Q: What does r²SCAN with semicore states give for a Ga atom (bonded to 4 O at 1.80 to 1.90 Å) (the lower in coupling of 2 such) in InGaZnO₄ in a low-density amorphous state at 5.24 g/cm³ (defect-free, quenched sample 5) (remark: such values missed their lab check; a learned potential made the glass)?
A: The quadrupole interaction constant C_Q of the ⁷¹Ga nucleus is -14.4 MHz.